Simulation summary

[r2SCAN meta-GGA] W self-diffusion along the coincidence interface of W(110) with Al-terminated α-Al2O3(0001), coincidence-site match of 11:4 surface cells, θ = 7.1°, Al2O3 strain 3%, -3.4% (remark: this method missed its lab check; an idealized interface; metastable, as the host can rebuild around the defect; the cell's two interfaces act on each other across the thin layer): formation energy of the W self-interstitial = 0.38 eV